DFT results

Compound	System	Theory	Remark	Harmonic wavenumber [cm-1]
otherwise H-covered Si(110)	band of the bend of SiH bonded to Ge (mixed with the bend of H bonded to two Si; one mode per cell) at the reacting site after the step SiH2Cl* → SiH* + HCl(g) (at two bonded surface atoms (Ge-SiH2Cl and Ge-H)), 1.3 nm² cell	GGA-PBEsol	the product may have lower forms	589